DFT results

* amorphous WO3 with 4.1 OH per nm² (a model of tungsten's native oxide) versus methylated amorphous SiO2 (a model of SiOCH), with 2.8 Si-CH3 and 1.4 OH per nm², initial uptake of bis(ethylcyclopentadienyl)ruthenium after the inhibitor bis(dimethylamino)dimethylsilane (100 Pa; a full layer wherever it stays), gas-phase precursor at a pressure of 10 Pa: transition-state theory on optB88-vdW//r2SCAN+rVV10 (no better than guessing on published processes) (remark: r2SCAN+rVV10 missed its lab check on sticking probabilities; first steps on ideal surfaces, not a film's selectivity; one patch of a glass that a learned potential made; the slab may have a lower form; this approach missed its lab check on selectivity; uptake on SiOCH may be too high; uptake on oxidised W may be too low) log10 of the uptake rate on oxidised W over that on SiOCH (150 °C) -26.2, log10 of the uptake rate on oxidised W over that on SiOCH (250 °C) -22.2, log10 of the uptake rate on oxidised W over that on SiOCH (350 °C) -19.4